## amorphous HfO2 with 6.7 OH per nm², band of the O-H stretch of weakly hydrogen-bonded OH bonded to two Hf (the lower in wavenumber of 2 such; one mode per cell) at the reacting site before the step O-HfCl3* + H2O → O-HfCl2(OH)* + HCl (earlier: HfCl4 binds at O-H and loses Cl as HCl), 1.2 nm² cell
GGA-PBEsol results
remark: such values missed their lab check in r2SCAN+rVV10; one small patch, and a learned potential made the glass
harmonic normal-mode frequency: 3469 cm⁻¹

## uncovered GaN(10-10), band of the umbrella of CH3 bonded to N (the lower in wavenumber of 2 such; one mode per cell) at the reacting site after the step SiMe3(NMe2) → SiMe3* + NMe2*, 1.0 nm² cell
r2SCAN+rVV10 results
remark: the product may have lower forms
harmonic normal-mode frequency: 1405 cm⁻¹

## hydroxylated (101) face of α-cristobalite SiO2 with 4.9 OH nm⁻² present as single silanols, band of the bend of OH bonded to Si (mixed with the Si-O stretch of OH bonded to Si; motion of the slab's own bonds; the 3rd highest in wavenumber of 3 such; one mode per cell) at the reacting site after the step Hf-O-H* + ZnEt2 → Hf-O-ZnEt* + C2H6 (earlier: HfCl4 binds at O-H and loses Cl as HCl, then H2O replaces the grafted group's Cl with OH, releasing HCl (three times)), 1.6 nm² cell
GGA-PBEsol results
remark: such values missed their lab check in r2SCAN+rVV10; another conformer than in r2SCAN+rVV10; the product may have lower forms
harmonic normal-mode frequency: 884 cm⁻¹

## otherwise H-covered Si(111), band of the antisymmetric deformation of SiH3 bonded to Si (4 modes per cell) at the reacting site after the step Si2H6(g) → SiH3* + SiH3* (at two neighbouring top atoms (bare Si and bare Si)), 1.2 nm² cell
rev-vdW-DF2 results
remark: the product may have lower forms
mean harmonic wavenumber weighted by IR intensity: 902 cm⁻¹

## hexagonal La2O3 (space group P-3m1), N_O-Si_La associate, charge -2, at a 6-fold site of O, C1 but nearly Cs symmetry, local vibrational mode: the highest of 3, mainly a stretch of Si-N
PBEsol at r2SCAN's lattice results
remark: its lab check passed, but had no case like this
mode frequency (harmonic): 645 cm⁻¹

## clean (0001) surface of ruthenium, band of the antisymmetric W-F stretch of F bonded to W (one mode per cell) at the reacting site before the step WF4* → WF3* + F* (earlier: WF6 dissociates at its bond to F, then the fragment gives F to the face), 1.0 nm² cell
r2SCAN+rVV10 results
remark: such values missed their lab check in r2SCAN+rVV10
harmonic normal-mode frequency: 671 cm⁻¹

## Ir(111), with a quarter layer of O in fcc hollows (2×2), band of the bend of CH bonded to two C and Ru (the 5th highest in wavenumber of 6 such; 2 modes per cell) at the reacting site after the step RuCp2 → Ru(C5H5)* + C5H5*, 1.0 nm² cell
GGA-PBEsol results
remark: such values missed their lab check in r2SCAN+rVV10; the product may have lower forms
mean harmonic wavenumber weighted by IR intensity: 875 cm⁻¹

## indium phosphide (InP), P_In-V_In associate, charge -1, Cs symmetry, local vibrational mode: the 10th highest of 10 found about its light atoms, in a phonon gap
r²SCAN results
remark: its lab check passed, but had no case like this; further local modes may be missing
mode frequency (harmonic): 187 cm⁻¹

## (0001)-oriented β-Si3N4 with 6.0 NH2 and 6.0 NH surface species per nm², band of the skeletal bend at C bonded to O and Ru (mixed with the skeletal bend at Ru bonded to six C and N; 2 modes per cell) at the reacting site after the step Ru(dmbd)(CO)3 → Ru(dmbd)(CO)2* + CO (dmbd = 2,3-dimethylbutadiene), 1.5 nm² cell
r2SCAN+rVV10 results
remark: such values missed their lab check in r2SCAN+rVV10; the product may have lower forms; less sure, as it couples to atoms that were held
mean harmonic wavenumber weighted by IR intensity: 474 cm⁻¹

## 4H-SiC(0001) with 1 ML of OH atop the surface Si atoms, band of the Si-O stretch of OH bonded to Si (the higher in wavenumber of 2 such; one mode per cell) at the reacting site before the step O-H* + MoO2Cl2 → O-MoO2Cl* + HCl, 1.0 nm² cell
rev-vdW-DF2 results
remark: an idealized termination
harmonic normal-mode frequency: 890 cm⁻¹

## clean Ge(001)-2×1, band of the Ge-P stretch of PH2 bonded to Ge (one mode per cell) at the reacting site after the step PH3(g) → PH2* + H* (at the two atoms of one dimer (bare Ge and bare Ge)), 2.6 nm² cell
rev-vdW-DF2 results
remark: the product may have lower forms
harmonic normal-mode frequency: 322 cm⁻¹

## amorphous InGaZnO4 with a surface OH density of 6.9 nm⁻², band of the bend of OH bonded to Ga and In (the lower in wavenumber of 2 such; one mode per cell) at the reacting site after the step O-SiH2(NHtBu)* + H2O → O-SiH2(OH)* + tBuNH2 (earlier: SiH2(NHtBu)2 binds at O-H and loses NHtBu as tBuNH2), 1.2 nm² cell
r2SCAN+rVV10 results
remark: such values missed their lab check in r2SCAN+rVV10; one small patch, and a learned potential made the glass; the product may have lower forms
harmonic normal-mode frequency: 469 cm⁻¹
ω_harm (D in place of H): 388 cm⁻¹